Q: What does HSE06 on r²SCAN geometries give for an O atom (bonded to 3 Ga; 1.98 Å from the defect) at an O vacancy with two H 4.2 and 7.2 Å away (charge +2; as one H on metal and a hydroxyl; the missing O was bonded to 3 Ga; the metals nearest to the vacant site are Ga at 1.9 Å, Ga at 2.2 Å, Ga at 2.3 Å, Ga at 3.0 Å and Ga at 3.0 Å) in amorphous oxide of In and Ga in the atomic ratio 1:5 (remark: such values missed their lab check; a learned potential made the glass)?
A: The C_Q(¹⁷O) is 6.08 MHz.

Q: What does LAK on r²SCAN geometries give for an O atom (bonded to 1 In and 2 Ga; 2.89 Å from the defect) at an O vacancy (charge +2; the missing O was bonded to 1 In and 2 Ga; nearest metals Ga at 1.7 Å, In at 2.4 Å, Ga at 2.9 Å, Ga at 3.0 Å and In at 3.4 Å) in amorphous oxide with a metal composition of In:Ga:Zn = 3:2:1 (remark: such values missed their lab check; a learned potential made the glass; includes a lasting rearrangement of the glass)?
A: The C_Q(¹⁷O) is 4.70 MHz.